Simulation summary

r2SCAN+SOC gives the (110) surface of NbV2Mo [P4/mmm] (6.5 Å film) a density of electronic states g(E) within roughly 0.2 eV on either side of the Fermi level of 1.328 states/eV per atom.
GW (G₀W₀@HSE06) gives a Se dopant on a Br site ($\mathrm{Se_{Br}}$) in Y$_{2}$O$_{2}$BrI [P4mm] (1/4 substitution) a computed max. energy gap near E$_{F}$ of 2.894 eV and a computed gap between the highest occupied and lowest unoccupied levels of 2.162 eV.
GGA-PBEsol gives a Ge dopant on a Si site ($\mathrm{Ge_{Si}}$) in BaRh$_{4}$Si$_{4}$ [I4/m] (1/12 substitution) an energy of substitution of 0.64 eV.
mBEEF predicts that the (010) surface plane of Mg$_{2}$LaPt [Cmcm] (5.2 Å thick film) (remark: doubtful: it includes the strain energy of another functional's geometry) has a γ$_{surf}$ of 0.79 J m-2.
GGA-PBEsol gives a neutral vacant Fe site ($\mathrm{Va_{Fe}}$) in EuFe$_{4}$Al$_{8}$ [I4/mmm] (26-atom host supercell) an average outward relaxation of the first-neighbor shell around the defect of 0.017 Å and a max. displacement of host atoms of 0.071 Å.
r²SCAN predicts that the (001) surface plane of CuAl$_{6}$ [I4/mmm] (13.4 Å thick film) (remark: doubtful) has a workfunction of 4.38 eV.
MACE-MPA-0 (machine-learned potential) gives a Mg dopant on a Ni site ($\mathrm{Mg_{Ni}}$) in Ni$_{2}$In$_{3}$ [P$\bar{3}$m1] (1/12 substitution) an energy of substitution of 0.85 eV.
DFT-LDA gives AsS$_{2}$ [P2$_{1}$] (remark: doubtful: it includes the strain energy of another functional's geometry) an E$_{form}$ of -0.17 eV per atom.
HSE gives RbTlClBr [P4/mmm] a computed max. energy gap near E$_{F}$ of 3.750 eV and a computed gap between the highest occupied and lowest unoccupied levels of 3.750 eV.
r²SCAN predicts that a (010) film of Co2Pt2NiAl (about 7 Å thick (on the ordered crystal's own axes)) has a total magnetic moment per atom of 0.79 μ_B/atom.
vdW-DF2 gives As$_{5}$P$_{3}$ [P1] a hole effective mass (harmonic mean over directions) of 0.376 m_0, a Hill-averaged shear modulus G$_{H}$ of 11.15 GPa, a Young's modulus (Voigt–Reuss–Hill average) of 28.92 GPa, a highest Gamma-point phonon wavenumber of the calculated cell of 326.6 cm-1, a ΔH$_{mix}$ from the Cmce end members P and As of 36.79 meV/atom and a ν$_{VRH}$ of 0.297.
PET-OMat-S (machine-learned potential) predicts that Hf$_{6}$FeAs$_{2}$ [P$\bar{6}$2m] has a Hill-averaged shear modulus G$_{H}$ of 62.54 GPa, a Young's modulus (Voigt–Reuss–Hill average) of 162.0 GPa, a C11 of 206.6 GPa, a C12 of 86.30 GPa, a C13 of 104.6 GPa and a C33 of 180.4 GPa.
N12 predicts that neutral Zn on the Cu site ($\mathrm{Zn_{Cu}}$) (4-fold site) in Cu$_{5}$ZnO$_{8}$ [F$\bar{4}$3m] (vs. pure elements, 28 atoms/cell) (remark: doubtful: it includes the strain energy of another functional's geometry) has a formation energy of -1.90 eV.
GGA-PBEsol predicts that a neutral B interstitial ($\mathrm{B_{i}}$) in BaPdSb$_{2}$ [P2$_{1}$/m] (vs. pure elements, 32 atoms/cell) has a formation energy of 2.96 eV.
GGA-PBEsol predicts that MnAu$_{8}$Cu$_{2}$ [C2/m] has a cell volume per atom of 15.8 Å3/atom.
BEEF-vdW predicts that SnSi2GeSe8 [C2] has a cell volume per atom of 29.9 Å3/atom.
GGA-PBEsol predicts that Ru substituting for Ir in Ti4MnIr [P4/mmm] (1 in 4) has an energy of substitution of 0.48 eV.
HSE predicts that a Bi dopant on a Sb site ($\mathrm{Bi_{Sb}}$) (site 1 of 2) in MnCoSb [Fm$\bar{3}$m] (1/8 substitution) has a density of electronic states g(E) within roughly 0.4 eV on either side of the Fermi level of 0.412 states/eV per atom, a spin polarisation in the vicinity of the Fermi level of -12.40 %, a net spin magnetic moment per cell of 42.91 μB and a maximum atom-resolved spin moment of 4.418 μB.
r2SCAN+rVV10 predicts that a Br dopant on a Cl site ($\mathrm{Br_{Cl}}$) (3-fold site) in NaAgCl$_{6}$ [P$\bar{1}$] (1/24 substitution) (remark: doubtful: it includes the strain energy of another functional's geometry) has an energy of substitution of 0.18 eV.
MS1 predicts that Ag$_{4}$Al$_{3}$ [R3] has a density of electronic states g(E) within roughly 0.4 eV on either side of the Fermi level of 0.295 states/eV per atom.
r2SCAN+D4 gives a freestanding sheet of Bi$_{2}$Sb$_{4}$SeTe$_{8}$ [C2/m] (layer number N = 1) (remark: doubtful: it includes the strain energy of another functional's geometry) an E$_{form}$ of -0.15 eV per atom.
HSE gives Si substituting for Pd in A15 V3Pd [Pm-3n] (12.5% Si) a density of electronic states g(E) within roughly 0.4 eV on either side of the Fermi level of 0.650 states/eV per atom.
r²SCAN predicts that the (111) surface of BaSr [Fd-3m] (11.0 Å film) has a density of electronic states g(E) within roughly 0.2 eV on either side of the Fermi level of 1.627 states/eV per atom.
GGA-PBEsol predicts that a neutral H interstitial ($\mathrm{H_{i}}$) in Ca$_{3}$Mg$_{7}$In$_{4}$ [P$\bar{1}$] (28-atom host supercell) has a density of electronic states g(E) within roughly 0.4 eV on either side of the Fermi level of 0.450 states/eV per atom.